* amorphous In2O3, O atom (bonded to 4 In at 2.10 to 2.36 Å), defect-free, quenched sample 4: LAK on r²SCAN geometries (remark: such values missed their lab check; a learned potential made the glass) nuclear quadrupole coupling constant C_Q of ¹⁷O 2.38 MHz
* tetragonal copper dialuminide (I4/mcm), point defect Cr_Cu: r2SCAN meta-GGA Bader charge on Cr -1.24 e, magnetic moment on the Cr atom 2.59 μB, relaxation volume 5.0 Å³, closest Cr-Cu contact 2.43 Å, closest Cr-Al contact 2.57 Å
* Mo (Im-3m), randomly placed Si atoms on Mo sites, 6.0 per 100 lattice sites: DFT (PBEsol) rms displacement u_rms of atoms from their lattice sites 0.03 Å, largest principal strain against the perfect crystal at equal volume (in any cell, uncertain by up to 2 points) 0.1 %
* Rh(C2H5)F3* dissociation to Rh(C2H5)F2* + F* on the RhAl(110) surface exposing both Al and Rh: rev-vdW-DF2 (remark: this method puts whole depositions too far uphill) reaction energy with each species adsorbed separately -0.13 eV
* m-phase Hf0.5Zr0.5O2 (P21/c) containing lanthanum at 12.5% and tantalum at 12.5% of all cations, zero stress, one Hf12Zr12La4Ta4O64 special quasirandom structure (SQS): DFT-LDA (remark: not checked against measurements) smallest pseudocubic lattice constant 5.113 Å, median of the three pseudocubic lattice parameters 5.232 Å, pseudocubic long-axis length 5.233 Å
* non-crystalline SiO2 with 4.1 surface OH groups per square nanometer, reaction Mo(CO)6 → Mo(CO)5* + CO at a full inhibitor layer of bis(dimethylamino)dimethylsilane (bound by SiMe2(NMe2)2 + H* → SiC4H12N* + C2H7N; 2.1 per nm²), supercell area 1.45 nm², p_gas = 10 Pa: transition-state theory on rev-vdW-DF2//r²SCAN+rVV10 (remark: not checked against measurements; one patch of a glass that a learned potential made; the slab has a lower form; with estimated vibrations) Arrhenius activation energy E_a with the adsorbed state as initial state, T = 250 °C 1.63 eV, log10 of the rate constant from the adsorbed state in s⁻¹ at 250 °C -3.1, log10 of the reverse rate constant in s⁻¹ at 250 °C 10.0, log10 of the reactive sticking probability at 250 °C -16.3
* pair of neutral B and Ta atoms in vacuum, lowest state found, E(AB) − E(A) − E(B): scalar-relativistic MP2 (remark: not checked against measurements; lacks spin-orbit coupling, which matters here) interaction potential at an internuclear distance of 1.5 Å 0.179 eV, interaction potential at an internuclear distance of 1.6 Å -1.504 eV, interaction potential at an internuclear distance of 1.8 Å -2.471 eV
* alpha-alumina, point defect Cu_Al: r²SCAN with HSE06 band edges (remark: such peaks were too low in GaN; this method missed its lab check on levels) emission peak energy for radiative electron capture in charge state 0 3.87 eV
* low-density amorphous InGaZnO4 (mass density 5.53 g/cm³) containing an H_i defect, model 2 (168 atoms/cell): HSE06 hybrid DFT (remark: a learned potential made the glass; the activation energy is too high, to judge by measurements) long-range migration barrier from the lowest-energy site, charge state +1 1.44 eV
* bare monoclinic HfO2(-111), N atom (in H6NSi2; bonded to 2 Si, and to Hf of the surface) of reacted trisilylamine (split into SiH3 (on O) and H6NSi2 (on Hf)), coverage 0.76 per nm²: PBEsol ΔSCF on r²SCAN+rVV10 geometries (remark: not checked against measurements; other products may be lower) N 1s binding energy shift relative to N bonded to 3 Si in gas-phase SiH3(NSi2H6) -1.93 eV
* hydroxylated hexagonal La2O3(0001), with 10.0 OH per nm², Cl atom (in Cl3Hf; bonded to Hf, and to La of the surface; accepting 2 H bonds from O; one of 2 alike) of the adsorbed product of the step O-H* + HfCl4 → O-HfCl3* + HCl, coverage 0.83 per nm²: r²SCAN ΔSCF on r²SCAN+rVV10 geometries (remark: its lab check passed, but had no case like this; one of several forms of this termination; the surface is metastable, as it has a lower form; the product may have lower forms; a little less sure, as it converged slowly) Cl 2p3/2 core-level binding energy (CLBE, from the surface's pre-adsorption vacuum level, aligned to one measured peak) 202.34 eV
* Si-O bond breaking by acid hydrolysis (H3O⁺, aqueous) in the Si(OH)F2-OSiH3 cluster model of SiO2, 3 additional explicit H₂O, etchant at 1 mol L⁻¹, associative reaction path: ωB97M-V/C-PCM//B3LYP-D4 (remark: this method missed its lab check; the change with temperature is unreliable; probably too high, as the hydronium must stay beside the bond) log10 of the pseudo-first-order Eyring rate constant per bond in s⁻¹ at 80 °C and 1 mol/L etchant -1.1, log10 of the pseudo-first-order Eyring rate constant per bond in s⁻¹ at 160 °C and 1 mol/L etchant -0.5